Calculated properties

LDA gives TiMn2S6 (space group C2/m, monoclinic) (at 1 gigapascals) a net magnetic moment of 0.6 μB/atom.
LDA gives PuFe2Si2 (space group I4/mmm, tetragonal) (remark: not the ground state) a net magnetic moment of 0.0 μB/atom.
WC gives EuMgAl3 (space group I-4m2, tetragonal) a net magnetic moment of 1.4 μB/atom.
BEEF-vdW gives Co5Cu2Ag7 (space group P4/mmm, tetragonal) a net magnetic moment of 0.6 μB/atom.
SOGGA gives Rb3CrTe4 (space group I-43m, cubic) (under biaxial strain of -0.5% in the (001) plane) a net magnetic moment of 0.1 μB/atom.
HSE06 gives Cu2MnI4 (space group Fmm2, orthorhombic) a net magnetic moment of 0.0 μB/atom.
SOGGA11 gives CrAl3 (space group I4/mmm) (+2% uniaxial strain along [001]) (remark: not the ground state) a net magnetic moment of 0.5 μB/atom.
rev-vdW-DF2 gives RbCrI3 (space group C2/m, monoclinic) a net magnetic moment of 0.8 μB/atom.
TASK predicts that cubic perovskite TlMnF3 has a net magnetic moment of 0.0 μB/atom.
HSE06 predicts that La2MnCo3P4 (space group P-4m2, tetragonal) (lattice fixed to that of La2MnIr3P4) has a net magnetic moment of 0.6 μB/atom.
LDA gives Fe2Co3Ge (space group P-3m1, trigonal) a net magnetic moment of 1.5 μB/atom.
optPBE-vdW gives V4Pt3Co (space group P4/mmm, tetragonal) (lattice fixed to that of V4Ru3Co) a net magnetic moment of 0.1 μB/atom.